First-principles data

| crystal | system | method | remark | binding energy (positive if bound) relative to interstitial H 6.3 Å into the amorphous In3GaZn2O8 (Fermi level at the VBM of amorphous In3GaZn2O8) [eV] | binding energy (positive if bound) relative to interstitial H 6.3 Å into the amorphous In3GaZn2O8 (Fermi level at mid-gap of amorphous In3GaZn2O8) [eV] | binding energy (positive if bound) relative to interstitial H 6.3 Å into the amorphous In3GaZn2O8 (Fermi level at the CBM of amorphous In3GaZn2O8) [eV] |
|---|---|---|---|---|---|---|
| near-interface Mg_In plus H in an a-HfO$_2$/a-In$_3$GaZn$_2$O$_8$ stack | distance from interface 1 into the amorphous In$_3$GaZn$_2$O$_8$: 3.2 Å | HSE | one site in one model; not checked against measurements | -0.40 | 0.16 | 0.16 |